Relaxed structures from a DFT study of Sb on Se's site in MgZnSe2 (P-4m2)

They can include metastable forms and reference structures, such as a clean host or a free molecule. Learned potentials proposed many of the starting structures, and made any amorphous part.

A periodic cell (Mg24SbSe47Zn24, charge +1), relaxed in r2SCAN+rVV10:
96
Lattice="0 8.1612 11.6317 8.1612 -12.2419 0 8.1612 12.2419 0" pbc="T T T"
Mg 8.162 -4.26 0.008
Mg 4.085 -4.084 0.021
Mg 12.251 -4.085 0.012
Mg 12.208 0.022 0.036
Mg 4.119 4.054 0.023
Mg 8.169 4.074 0.003
Mg 12.211 4.057 0.008
Mg 8.173 8.272 0.028
Mg 8.159 -0.066 0.053
Mg 4.098 0.016 0.054
Se 8.162 -2.195 1.516
Se 4.082 -2.045 1.544
Se 12.239 -2.04 1.521
Se 8.165 2.019 1.529
Se 4.1 6.103 1.519
Se 12.244 6.099 1.52
Se 8.169 6.163 1.481
Se 8.159 10.413 1.491
Se 8.169 -6.773 1.6
Se 4.14 2.054 1.579
Se 12.179 2.054 1.564
Sb 8.167 -9.658 1.725
Zn 6.121 -2.073 2.92
Zn 10.204 -2.075 2.902
Zn 6.17 2.039 2.937
Zn 10.158 2.034 2.941
Zn 6.161 6.135 2.891
Zn 10.183 6.129 2.891
Zn 6.115 10.256 2.891
Zn 10.196 10.252 2.912
Zn 6.042 -6.237 2.966
Zn 10.299 -6.235 2.961
Zn 14.131 2.142 3.028
Zn 2.19 2.158 3.055
Se 10.188 -4.146 4.246
Se 6.146 8.188 4.244
Se 6.141 -4.148 4.257
Se 2.031 0.039 4.299
Se 6.134 -0.028 4.292
Se 10.194 -0.035 4.284
Se 14.279 0.034 4.291
Se 6.155 4.104 4.287
Se 10.181 4.102 4.287
Se 10.173 8.18 4.252
Se 2.129 4.137 4.499
Se 14.2 4.119 4.487
Mg 8.167 -4.113 5.803
Mg 4.08 0.006 5.804
Mg 8.167 -0.012 5.816
Mg 12.238 0.004 5.805
Mg 8.167 4.096 5.826
Mg 4.1 8.12 5.753
Mg 12.223 8.11 5.759
Mg 8.156 8.152 5.815
Mg 8.149 12.262 5.833
Mg 4.201 4.138 5.908
Mg 12.132 4.127 5.911
Mg 8.159 16.339 5.908
Se 8.163 -2.065 7.32
Se 8.172 2.039 7.332
Se 12.291 2.048 7.328
Se 4.052 2.055 7.32
Se 4.135 10.162 7.266
Se 8.152 10.197 7.327
Se 12.182 10.158 7.261
Se 8.162 -6.088 7.401
Se 8.158 6.12 7.368
Se 4.125 6.165 7.402
Se 12.198 6.162 7.408
Se 8.173 14.279 7.383
Zn 6.053 -2.088 8.595
Zn 10.269 -2.079 8.611
Zn 6.086 2.074 8.642
Zn 10.253 2.086 8.647
Zn 2.066 6.122 8.741
Zn 14.263 6.118 8.742
Zn 6.132 10.191 8.726
Zn 10.182 10.188 8.709
Zn 6.152 6.139 8.787
Zn 10.166 6.138 8.783
Zn 6.144 14.286 8.759
Zn 10.208 14.288 8.758
Se 5.949 -0.017 9.933
Se 10.388 -0.001 9.933
Se 6.135 4.032 10.13
Se 10.193 4.042 10.138
Se 2.051 4.096 10.129
Se 14.293 4.098 10.136
Se 2.102 8.202 10.092
Se 10.179 8.175 10.139
Se 14.211 8.203 10.084
Se 6.133 12.23 10.107
Se 10.194 12.225 10.101
Se 6.13 8.172 10.151
Mg 8.167 -0.039 10.974
Mg 8.152 -3.977 11.436

A periodic cell (Mg24SbSe47Zn24, charge +3), relaxed in r2SCAN+rVV10:
96
Lattice="0 8.1612 11.6317 8.1612 -12.2419 0 8.1612 12.2419 0" pbc="T T T"
Mg 8.117 -4.095 0.014
Se 8.167 -2.085 1.537
Se 4.115 -2.047 1.501
Se 12.271 -2.041 1.512
Se 8.266 1.998 1.511
Se 12.349 2.019 1.528
Se 4.241 2.057 1.464
Se 4.099 6.132 1.519
Se 8.135 6.06 1.529
Se 12.215 6.116 1.539
Se 8.204 10.086 1.532
Se 8.078 -6.299 1.634
Sb 14.845 1.401 2.026
Zn 10.267 -6.074 2.866
Zn 10.229 -2.091 2.876
Zn 6.126 -1.938 2.897
Zn 6.265 2.082 2.923
Zn 6.131 6.112 2.927
Zn 10.155 6.101 2.898
Zn 6.147 10.041 2.867
Zn 10.274 10.087 2.865
Zn 7.64 -8.584 2.985
Zn 5.93 -5.877 3.034
Zn 10.182 2.003 3.029
Zn 2.666 1.964 3.196
Se 2.053 -0.061 4.235
Se 1.839 4.007 4.19
Se 6.233 12.214 4.172
Se 10.191 -4.117 4.281
Se 6.095 -3.896 4.347
Se 10.237 -0.064 4.279
Se 6.139 0.063 4.29
Se 6.043 4.086 4.308
Se 10.165 4.066 4.289
Se 6.12 8.118 4.326
Se 10.195 8.117 4.294
Se 14.272 4.491 4.606
Mg 8.154 -4.082 5.812
Mg 4.107 -0.048 5.81
Mg 8.182 0.005 5.799
Mg 12.257 0.018 5.782
Mg 8.108 4.075 5.819
Mg 4.068 8.138 5.822
Mg 8.169 8.147 5.838
Mg 12.205 8.127 5.845
Mg 8.237 12.272 5.837
Mg 4.022 4.095 5.859
Mg 12.125 4.055 5.878
Mg 8.147 16.42 6.089
Se 8.175 -2.032 7.306
Se 4.043 2.016 7.295
Se 8.175 2.027 7.334
Se 12.286 2.008 7.334
Se 8.128 6.099 7.344
Se 4.105 10.207 7.293
Se 8.157 10.219 7.309
Se 12.195 10.184 7.324
Se 4.023 6.121 7.375
Se 12.162 6.092 7.366
Se 8.182 14.27 7.37
Se 8.19 -6.004 7.467
Zn 6.111 -2.097 8.599
Zn 10.207 -2.072 8.647
Zn 6.094 2.037 8.642
Zn 10.24 2.045 8.676
Zn 6.103 6.084 8.719
Zn 14.215 6.065 8.679
Zn 6.126 10.178 8.7
Zn 10.178 10.201 8.725
Zn 6.14 14.251 8.75
Zn 10.136 6.084 8.751
Zn 2.051 6.169 8.836
Zn 10.224 14.268 8.754
Se 6.071 -0.059 10.02
Se 10.304 -0.031 10.047
Se 14.171 8.139 10.004
Se 6.111 4.018 10.096
Se 10.165 4.022 10.135
Se 2.044 4.071 10.116
Se 14.282 4.059 10.091
Se 6.095 8.14 10.078
Se 10.135 8.151 10.083
Se 6.159 12.207 10.091
Se 10.233 12.226 10.12
Se 1.984 8.241 10.19
Mg 8.179 0.459 11.17
Mg 16.161 7.853 11.477
Mg 4.076 4.066 11.628
Mg 12.243 4.085 11.606
Mg 4.08 8.138 11.614
Mg 8.122 8.111 11.621
Mg 12.168 8.125 11.567
Mg 8.186 12.203 11.623
Mg 4.141 12.288 11.613
Mg 12.274 12.271 11.621
Mg 8.161 16.224 11.61

A periodic cell (Mg24SbSe47Zn24, atomic moments summing to 0.5 μB), relaxed in r2SCAN+rVV10:
96
Lattice="0 8.1612 11.6317 8.1612 -12.2419 0 8.1612 12.2419 0" pbc="T T T"
Mg 4.076 -4.073 0
Mg 8.155 -4.116 0.028
Mg 12.236 -4.076 0.001
Mg 4.081 0.017 0.03
Mg 8.151 -0.005 0.017
Mg 12.223 0.017 0.026
Mg 4.086 4.07 0.02
Mg 12.226 4.069 0.014
Mg 8.155 8.213 0.014
Se 8.158 -6.213 1.51
Se 8.159 -2.057 1.531
Se 4.08 -2.035 1.531
Se 12.238 -2.036 1.527
Se 8.163 2.048 1.52
Se 4.079 6.121 1.52
Se 8.156 6.144 1.504
Se 12.238 6.122 1.516
Se 8.157 10.298 1.516
Sb 8.165 -10.191 1.616
Se 4.14 2.046 1.554
Se 12.186 2.048 1.555
Zn 6.107 -6.144 2.904
Zn 10.206 -6.144 2.902
Zn 6.119 -2.037 2.914
Zn 10.201 -2.04 2.911
Zn 6.159 2.048 2.917
Zn 10.169 2.042 2.918
Zn 6.123 6.127 2.894
Zn 10.193 6.124 2.889
Zn 6.11 10.236 2.912
Zn 10.206 10.235 2.912
Zn 14.182 2.05 2.998
Zn 2.147 2.054 2.999
Se 6.117 -4.092 4.275
Se 10.193 -4.092 4.274
Se 2.076 -0.019 4.348
Se 6.132 0.004 4.296
Se 10.196 -0.002 4.296
Se 6.135 4.095 4.286
Se 10.179 4.092 4.283
Se 14.236 4.118 4.349
Se 6.127 8.172 4.265
Se 10.178 8.168 4.261
Se 14.244 -0.023 4.351
Se 2.078 4.124 4.352
Mg 8.155 -4.09 5.804
Mg 4.11 -0.003 5.846
Mg 8.164 0 5.822
Mg 12.214 -0.005 5.847
Mg 4.119 4.106 5.835
Mg 8.157 4.102 5.825
Mg 12.192 4.099 5.833
Mg 16.317 4.079 5.817
Mg 4.084 8.156 5.787
Mg 8.153 8.169 5.813
Mg 12.22 8.152 5.786
Mg 8.16 12.246 5.824
Se 8.155 -6.12 7.345
Se 8.16 -2.049 7.338
Se 8.162 2.05 7.34
Se 4.063 2.059 7.337
Se 12.256 2.055 7.339
Se 4.115 6.139 7.344
Se 12.194 6.132 7.344
Se 4.095 10.181 7.33
Se 8.156 10.201 7.348
Se 12.219 10.18 7.328
Se 8.154 6.136 7.354
Se 8.158 14.286 7.351
Zn 6.095 -2.054 8.682
Zn 10.221 -2.048 8.687
Zn 6.102 2.071 8.695
Zn 10.22 2.07 8.698
Zn 2.062 6.099 8.689
Zn 14.248 6.092 8.689
Zn 6.123 10.198 8.73
Zn 10.19 10.198 8.73
Zn 6.126 14.281 8.738
Zn 10.191 14.286 8.736
Zn 6.13 6.135 8.754
Zn 10.178 6.133 8.753
Se 6.046 0.006 10.035
Se 10.268 0.009 10.04
Se 14.205 8.143 10.049
Se 2.033 4.091 10.112
Se 6.126 4.08 10.118
Se 10.188 4.079 10.12
Se 14.279 4.087 10.113
Se 2.105 8.149 10.05
Se 6.116 8.171 10.128
Se 10.189 8.169 10.127
Se 6.114 12.24 10.108
Se 10.197 12.242 10.105
Mg 8.151 -4.129 11.399
Mg 8.154 0.054 11.389
Mg 8.156 12.251 11.627

A periodic cell (Mg24SbSe47Zn24, charge +2, atomic moments summing to 0.5 μB), relaxed in r2SCAN+rVV10:
96
Lattice="0 8.1612 11.6317 8.1612 -12.2419 0 8.1612 12.2419 0" pbc="T T T"
Mg 4.046 -4.056 0.033
Mg 12.27 -4.037 0.031
Mg 12.219 -0.01 0.046
Mg 8.181 0.081 0.017
Mg 8.207 4.146 0.004
Mg 4.141 4.154 0
Mg 8.162 8.222 0.03
Mg 8.228 -3.887 0.137
Mg 12.176 4.047 0.16
Sb 7.687 -9.865 0.985
Se 8.161 -6.08 1.457
Se 4.117 -2.011 1.538
Se 4.144 2.067 1.461
Se 8.127 2.11 1.531
Se 4.133 6.16 1.534
Se 8.175 6.178 1.535
Se 12.233 6.153 1.546
Se 8.192 10.296 1.524
Se 12.247 -2.024 1.577
Se 8.193 -1.893 1.617
Se 12.044 1.99 1.601
Zn 10.232 -6.048 2.812
Zn 6.11 -6.051 2.891
Zn 6.147 2.099 2.925
Zn 14.088 2.202 2.916
Zn 6.166 6.183 2.939
Zn 10.186 6.17 2.935
Zn 10.233 10.199 2.877
Zn 6.144 10.281 2.908
Zn 6.131 -1.985 2.953
Zn 10.238 -2 2.988
Zn 10.065 2.028 3
Zn 2.502 2.075 3.155
Se 14.325 0.116 4.236
Se 1.957 4.134 4.215
Se 10.218 -4.09 4.291
Se 6.143 -4.035 4.295
Se 2.048 0.024 4.284
Se 6.115 0.067 4.318
Se 6.11 4.122 4.316
Se 10.154 4.109 4.307
Se 14.244 4.192 4.315
Se 6.164 8.234 4.286
Se 10.229 8.211 4.312
Se 10.176 0.014 4.395
Mg 4.014 4.162 5.748
Mg 8.18 -4.089 5.813
Mg 4.102 -0.002 5.85
Mg 12.3 0.043 5.786
Mg 16.277 4.08 5.824
Mg 12.198 4.169 5.8
Mg 4.117 8.185 5.792
Mg 8.183 8.186 5.832
Mg 12.27 8.214 5.847
Mg 8.154 12.287 5.82
Mg 8.116 -0.007 5.883
Mg 8.155 4.086 5.854
Se 8.164 -6.126 7.337
Se 4.02 2.108 7.316
Se 12.358 2.108 7.283
Se 4.12 6.139 7.322
Se 4.161 10.239 7.295
Se 8.22 10.242 7.335
Se 8.183 -2.062 7.376
Se 8.165 6.133 7.361
Se 12.211 6.158 7.358
Se 12.313 10.246 7.424
Se 8.201 14.304 7.354
Se 8.183 2.025 7.493
Zn 6.053 2.665 8.374
Zn 10.284 -2.02 8.639
Zn 10.451 2.115 8.722
Zn 14.261 6.008 8.681
Zn 2.07 6.122 8.666
Zn 6.141 6.217 8.728
Zn 6.18 10.236 8.702
Zn 6.181 14.281 8.75
Zn 6.191 -2.271 8.758
Zn 10.19 6.156 8.75
Zn 10.228 10.218 8.753
Zn 10.175 14.334 8.801
Se 10.326 0.035 10.033
Se 2.167 8.176 10.003
Se 2.038 4.141 10.122
Se 14.246 7.982 10.129
Se 6.16 8.216 10.109
Se 10.209 8.184 10.126
Se 6.171 12.251 10.107
Se 10.269 12.273 10.12
Se 6.132 16.294 10.133
Se 10.207 4.099 10.152
Se 6.164 4.16 10.206
Se 6.305 -0.558 10.64
Mg 8.192 1.124 10.726
Mg 0.105 8.038 11.395
Mg 4.122 8.146 11.613

A periodic cell (Mg12SbSe23Zn12, charge +1), relaxed in r2SCAN+rVV10:
48
Lattice="-4.0806 -8.1612 -5.8158 4.0806 -8.1612 5.8158 -8.1612 4.0806 5.8158" pbc="T T T"
Sb -4.079 -6.135 -4.082
Zn -6.312 -6.118 -2.787
Se -2.192 -12.227 -1.714
Se -6.192 -8.159 -1.427
Se -1.967 -8.168 -1.385
Se -6.209 -4.072 -1.428
Se -1.998 -4.019 -1.389
Mg -4.093 -8.14 0.009
Mg -4.117 -4.052 0.029
Mg 0.062 -8.345 0.119
Mg -8.219 -8.143 0.077
Mg -8.233 -4.036 0.098
Mg 0.025 -3.877 0.127
Se -4.049 -10.231 1.445
Se -0.055 -6.115 1.418
Se -0.032 -10.658 1.518
Se -4.083 -6.103 1.509
Se -0.031 -1.566 1.548
Se -8.167 -6.093 1.568
Se -8.106 -2.003 1.603
Se -4.112 -2.025 1.567
Zn -6.072 -10.216 2.808
Zn -2.095 -10.289 2.914
Zn -6.091 -6.076 2.896
Zn -2.042 -6.132 2.871
Zn -10.203 -5.984 2.903
Zn -2.088 -1.962 2.931
Zn -6.111 -2.029 3.01
Zn -10.032 -2.01 3.098
Se 1.859 -8.203 4.108
Se -6.042 -12.241 4.198
Se -6.006 -8.183 4.185
Se -2.034 -8.202 4.219
Se -2.017 -4.064 4.217
Se -6.123 -4.103 4.35
Se -6.157 0.041 4.362
Mg -8.196 -8.238 5.346
Mg -4.039 -8.194 5.81
Mg -0.047 -8.195 5.814
Mg -4.031 -4.085 5.781
Mg -0.021 -4.124 5.79
Se -0.065 -6.151 7.317
Se -4.094 -6.134 7.298
Se -4.083 -2.068 7.333
Zn -6.192 -2.058 8.586
Zn -6.117 -6.241 8.664
Zn -2.079 -6.164 8.698
Mg -4.151 -3.991 11.168

A periodic cell (Mg24SbSe47Zn24, charge +1), relaxed in r2SCAN+rVV10:
96
Lattice="0 8.1612 11.6317 8.1612 -12.2419 0 8.1612 12.2419 0" pbc="T T T"
Mg 4.091 -4.072 0.016
Mg 12.242 -4.072 0.012
Mg 4.102 0.014 0.041
Mg 8.158 -0.045 0.042
Mg 12.209 0.011 0.03
Mg 4.104 4.065 0.021
Mg 8.162 4.117 0.011
Mg 12.223 4.061 0.017
Mg 8.163 8.355 0.046
Mg 8.168 -4.243 0.066
Se 8.16 -6.471 1.539
Se 8.165 -2.138 1.532
Se 4.091 -2.035 1.546
Se 12.237 -2.033 1.539
Se 8.165 2.044 1.515
Se 4.09 6.118 1.517
Se 12.236 6.112 1.518
Se 8.162 6.223 1.476
Se 4.15 2.048 1.568
Se 12.174 2.04 1.562
Se 8.159 10.577 1.553
Sb 8.161 -10.232 1.741
Zn 6.079 -6.187 2.921
Zn 10.241 -6.183 2.91
Zn 6.136 -2.057 2.928
Zn 10.196 -2.058 2.924
Zn 6.179 2.042 2.934
Zn 10.15 2.041 2.937
Zn 6.144 6.139 2.883
Zn 10.181 6.142 2.882
Zn 6.084 10.273 2.938
Zn 10.238 10.279 2.938
Zn 14.106 2.033 3.049
Zn 2.214 2.061 3.054
Se 6.151 8.19 4.247
Se 10.165 8.195 4.245
Se 6.125 -4.129 4.268
Se 10.195 -4.128 4.263
Se 6.138 -0.012 4.301
Se 10.19 -0.013 4.299
Se 6.152 4.107 4.277
Se 10.171 4.108 4.276
Se 2.084 0.002 4.395
Se 14.238 -0.011 4.402
Se 2.096 4.113 4.393
Se 14.236 4.095 4.383
Mg 8.16 -4.11 5.795
Mg 8.165 0.002 5.824
Mg 8.162 4.094 5.828
Mg 12.168 4.09 5.844
Mg 4.101 8.139 5.765
Mg 12.212 8.135 5.762
Mg 8.158 8.165 5.82
Mg 8.161 16.316 5.849
Mg 4.136 0.017 5.872
Mg 12.186 0.01 5.877
Mg 4.16 4.098 5.856
Mg 8.162 12.258 5.876
Se 8.163 -2.063 7.313
Se 8.171 2.046 7.348
Se 4.13 6.137 7.349
Se 12.189 6.129 7.339
Se 4.131 10.165 7.302
Se 12.186 10.168 7.292
Se 8.161 -6.118 7.353
Se 4.072 2.066 7.37
Se 12.264 2.068 7.365
Se 8.161 6.126 7.353
Se 8.162 10.192 7.356
Se 8.17 14.3 7.39
Zn 6.072 -2.063 8.604
Zn 10.25 -2.064 8.623
Zn 6.117 2.08 8.704
Zn 10.225 2.084 8.706
Zn 2.075 6.088 8.684
Zn 14.241 6.079 8.67
Zn 6.137 10.192 8.746
Zn 10.187 10.193 8.746
Zn 6.149 6.126 8.761
Zn 10.175 6.127 8.756
Zn 6.138 14.298 8.767
Zn 10.2 14.3 8.774
Se 6.018 -0.029 10.001
Se 10.311 -0.021 10.005
Se 2.147 8.164 10.024
Se 14.154 8.157 10.004
Se 2.036 4.118 10.144
Se 6.149 4.066 10.146
Se 10.185 4.071 10.144
Se 14.294 4.117 10.141
Se 6.132 8.157 10.137
Se 10.181 8.159 10.133
Se 6.129 12.244 10.114
Se 10.198 12.24 10.117
Mg 8.142 -4.04 11.229
Mg 8.165 -0.046 11.244

A periodic cell (Mg12SbSe23Zn12, charge +1), relaxed in r2SCAN+rVV10 with forces of up to 0.12 eV/Å left:
48
Lattice="-4.0806 -8.1612 -5.8158 4.0806 -8.1612 5.8158 -8.1612 4.0806 5.8158" pbc="T T T"
Sb -3.877 -6.578 -3.815
Zn -2.06 -10.236 -2.924
Zn -6.191 -6.214 -2.678
Se -2.35 -7.977 -1.859
Se -2.014 -12.241 -1.472
Se -6.182 -4.07 -1.47
Se -6.272 -8.3 -1.393
Se -2.021 -3.759 -1.425
Mg -0.131 -8.105 -0.149
Mg -4.181 -8.171 -0.003
Mg -4.121 -4.089 -0.002
Mg 0.017 -4.125 0.022
Mg -8.227 -4.04 0.039
Se -4.062 -10.221 1.491
Se -0.047 -10.173 1.45
Se -0.008 -6.176 1.495
Se -4.06 -6.133 1.503
Se -4.024 -2.077 1.541
Se -7.972 -1.949 1.483
Se -8.173 -6.082 1.561
Se -0.023 -2.16 1.586
Zn -9.884 -1.379 2.768
Zn -6.112 -10.235 2.852
Zn -2.063 -10.244 2.907
Zn -6.093 -6.109 2.874
Zn -2.027 -6.147 2.896
Zn -6.006 -2.017 2.948
Zn -2.054 -2.126 2.979
Se -6.098 -12.264 4.239
Se -6.02 -8.185 4.228
Se -1.955 -8.19 4.25
Se 2.033 -8.082 4.311
Se -2.042 -4.159 4.335
Se -6.178 -4.084 4.274
Se -6.15 0.021 4.293
Mg -3.978 -8.098 5.748
Mg -8.03 -8.039 5.684
Mg -8.125 3.831 5.712
Mg -4.123 -4.067 5.802
Mg 0.021 -8.193 5.859
Mg 0.002 -4.141 5.856
Mg -4.205 0.01 5.91
Se -4.082 -6.101 7.315
Se 0.06 -6.165 7.384
Se -4.102 -2.056 7.357
Zn -6.14 -5.927 8.638
Zn -2.024 -6.131 8.686
Zn -6.124 -2.012 8.715

A periodic cell (Mg12SbSe23Zn12, charge +1), relaxed in r2SCAN+rVV10:
48
Lattice="-4.0806 -8.1612 -5.8158 4.0806 -8.1612 5.8158 -8.1612 4.0806 5.8158" pbc="T T T"
Zn -6.344 -6.098 -2.824
Se -2.093 -7.882 -1.622
Se -6.14 -4.03 -1.512
Se -2.046 -4.006 -1.536
Se -6.185 -8.139 -1.448
Se -1.632 -12.894 -0.826
Mg -4.099 -8.122 -0.016
Mg -8.161 -4.069 -0.021
Mg -0.017 -4.106 0.04
Mg -4.088 -4.045 -0.021
Mg -4.002 -12.353 0.13
Sb -0.373 -14.314 1.248
Se -4.037 -10.203 1.454
Se -0.067 -10.02 1.465
Se -8.104 -6.113 1.547
Se -3.97 -6.077 1.491
Se -8.119 -2.01 1.47
Se 0.128 -6.061 1.638
Se -4.049 -2.071 1.584
Se 0.025 -2.092 1.621
Zn -10.144 -5.569 2.622
Zn -10.196 -1.735 2.693
Zn -6.077 -10.264 2.834
Zn -2.069 -10.191 2.898
Zn -1.963 -6.092 2.926
Zn -5.982 -6.044 2.866
Zn -6.108 -2.039 2.914
Zn -2.053 -2.01 3.009
Se -5.876 -8.155 4.114
Se -6.082 -12.285 4.232
Se -1.928 -8.155 4.247
Se 1.985 -8.373 4.277
Se -6.096 -4.068 4.292
Se -1.916 -4.075 4.337
Se -6.181 -0.027 4.32
Mg -8.158 3.801 5.625
Mg -3.93 -8.154 5.747
Mg -7.652 -7.781 5.765
Mg -4.022 -4.079 5.797
Mg -8.164 -3.894 5.768
Mg 0.021 -8.21 5.871
Mg -4.16 -0.023 5.856
Se -4.152 -6.143 7.278
Se -0.183 -6.214 7.414
Se -4.072 -2.067 7.37
Zn -6.194 -6.153 8.605
Zn -2.189 -6.184 8.734
Zn -5.994 -2.242 8.849

A periodic cell (Mg24SbSe47Zn24, charge +3), relaxed in r2SCAN+rVV10:
96
Lattice="0 8.1612 11.6317 8.1612 -12.2419 0 8.1612 12.2419 0" pbc="T T T"
Mg 12.226 -4.085 0.047
Mg 4.111 -0.027 0.011
Mg 8.147 0.011 0.043
Mg 8.171 4.089 0.023
Mg 4.025 -4.095 0.065
Mg 8.185 -3.947 0.127
Mg 12.172 -0.018 0.073
Mg 12.164 4.072 0.102
Mg 8.141 8.169 0.068
Sb 7.789 -9.098 0.969
Se 8.094 -6.437 1.454
Se 4.127 2.054 1.48
Se 4.088 6.111 1.547
Se 12.23 -2.056 1.574
Se 4.107 -2.037 1.551
Se 8.168 -2.004 1.644
Se 8.125 2.048 1.552
Se 12.058 2.026 1.566
Se 8.142 6.124 1.563
Se 12.191 6.124 1.582
Se 8.203 10.248 1.579
Zn 14.128 2.344 2.792
Zn 10.236 -6.168 2.878
Zn 6.135 2.089 2.932
Zn 10.255 10.14 2.933
Zn 6.119 10.287 2.932
Zn 6.006 -6.075 2.993
Zn 6.093 -2 2.987
Zn 10.24 -2.047 3.001
Zn 10.089 2.015 2.994
Zn 10.145 6.129 2.972
Zn 6.126 6.161 2.951
Zn 2.514 1.989 3.196
Se 14.374 0.199 4.124
Se 10.171 -4.163 4.277
Se 6.118 -4.051 4.327
Se 2.062 -0.046 4.319
Se 6.112 0.055 4.328
Se 1.917 4.042 4.262
Se 6.07 4.101 4.336
Se 10.137 4.074 4.341
Se 6.129 8.221 4.292
Se 10.194 -0.014 4.377
Se 14.222 4.194 4.39
Se 10.219 8.156 4.358
Mg 12.362 0.026 5.707
Mg 8.161 -4.108 5.84
Mg 3.99 4.136 5.786
Mg 12.164 4.188 5.845
Mg 4.082 8.151 5.797
Mg 8.149 8.168 5.84
Mg 8.132 12.28 5.801
Mg 4.107 -0.061 5.867
Mg 8.134 -0.041 5.856
Mg 8.119 4.087 5.852
Mg 16.249 4.084 5.902
Mg 12.249 8.186 5.899
Se 12.446 2.083 7.227
Se 3.967 2.063 7.306
Se 4.143 10.235 7.265
Se 8.185 10.231 7.325
Se 8.144 -6.109 7.398
Se 8.172 -2.065 7.374
Se 4.086 6.119 7.361
Se 8.134 6.11 7.377
Se 12.2 6.15 7.439
Se 8.193 14.28 7.369
Se 8.177 2.007 7.473
Se 12.304 10.219 7.466
Zn 5.99 2.551 8.352
Zn 10.275 -1.981 8.62
Zn 10.59 2.018 8.654
Zn 2.05 6.134 8.72
Zn 6.118 6.188 8.742
Zn 6.151 10.214 8.696
Zn 6.2 -2.152 8.793
Zn 10.143 6.136 8.768
Zn 14.254 6.075 8.761
Zn 10.185 10.204 8.752
Zn 6.203 14.276 8.791
Zn 10.146 14.326 8.82
Se 10.271 0.049 10.025
Se 2.143 8.232 10.045
Se 10.142 3.977 10.143
Se 2.021 4.131 10.149
Se 6.131 8.185 10.116
Se 10.171 8.156 10.14
Se 6.136 12.228 10.116
Se 10.218 12.259 10.118
Mg 8.203 1.497 10.235
Se 6.151 4.057 10.202
Se 14.268 4.069 10.162
Se 14.254 8.116 10.208
Se 6.292 -0.247 10.493
Mg 0.104 7.851 11.381
Mg 4.092 12.286 11.619

A periodic cell (Mg24SbSe47Zn24, charge +3), relaxed in r2SCAN+rVV10:
96
Lattice="0 8.1612 11.6317 8.1612 -12.2419 0 8.1612 12.2419 0" pbc="T T T"
Mg 12.162 -0.054 0.019
Mg 8.138 0.034 0.029
Mg 8.173 4.075 0.041
Mg 12.22 4.112 0.035
Mg 4.082 -4.086 0.077
Mg 12.26 -4.094 0.06
Mg 4.248 4.077 0.136
Mg 8.113 8.112 0.12
Mg 8.096 -3.941 0.237
Mg 4.248 -0.005 0.204
Sb 8.934 -10.062 0.522
Se 8.155 -6.204 1.449
Se 12.235 2.018 1.495
Se 4.101 -2.078 1.625
Se 12.209 -2.053 1.567
Se 8.256 2.046 1.565
Se 4.448 2.055 1.619
Se 4.121 6.131 1.583
Se 8.149 6.082 1.601
Se 12.186 6.111 1.574
Se 8.11 10.195 1.615
Se 8.142 -1.921 1.665
Zn 2.296 2.121 2.732
Zn 6.103 -6.096 2.829
Zn 10.207 -6.115 2.873
Zn 10.206 -2.026 2.996
Zn 10.232 2.029 2.952
Zn 6.137 6.11 3.001
Zn 10.169 6.108 2.993
Zn 6.046 10.127 2.961
Zn 10.212 10.216 2.973
Zn 6.113 -2.031 3.052
Zn 6.359 2.031 3.081
Zn 13.811 1.99 3.249
Se 2.003 0.11 4.173
Se 2.04 4.076 4.215
Se 14.33 4.086 4.242
Se 6.117 -4.14 4.324
Se 10.188 -4.107 4.297
Se 10.16 8.171 4.323
Se 6.172 -0.003 4.436
Se 10.241 0.013 4.369
Se 10.208 4.044 4.355
Se 6.179 4.085 4.394
Se 6.082 8.143 4.382
Se 6.115 12.187 4.359
Mg 8.165 -4.098 5.813
Mg 4.01 0.024 5.761
Mg 0.036 4.036 5.779
Mg 4.062 4.129 5.763
Mg 12.286 4.081 5.787
Mg 12.212 8.142 5.821
Mg 8.213 12.257 5.822
Mg 12.234 -0.074 5.918
Mg 8.225 -0.041 5.91
Mg 8.187 4.046 5.911
Mg 4.021 8.15 5.869
Mg 8.144 8.146 5.873
Se 8.111 -6.153 7.343
Se 3.932 2.085 7.277
Se 12.152 6.071 7.33
Se 8.155 10.215 7.345
Se 12.193 10.225 7.283
Se 8.147 14.29 7.35
Se 8.177 -2.097 7.41
Se 12.309 2.037 7.371
Se 4.069 6.103 7.42
Se 8.134 6.091 7.395
Se 8.136 1.978 7.529
Se 4.052 10.154 7.462
Zn 10.28 2.543 8.458
Zn 1.993 5.624 8.482
Zn 6.064 -2.005 8.637
Zn 5.827 2.026 8.703
Zn 14.171 6.042 8.667
Zn 10.195 10.202 8.71
Zn 10.177 -2.076 8.759
Zn 6.14 6.056 8.807
Zn 10.15 6.161 8.756
Zn 6.16 10.18 8.764
Zn 10.14 14.218 8.767
Zn 6.186 14.301 8.803
Se 14.058 8.141 9.948
Se 6.035 -0.002 10.062
Se 6.107 8.12 10.122
Se 10.156 8.176 10.113
Se 6.146 12.239 10.11
Se 10.199 12.21 10.13
Se 6.144 3.993 10.187
Se 10.131 4.107 10.242
Se 14.284 4.098 10.153
Se 10.164 16.247 10.214
Se 10.134 -0.226 10.479
Mg 8.097 1.318 10.585
Se 1.985 8.442 10.6
Mg 16.022 7.635 11.299
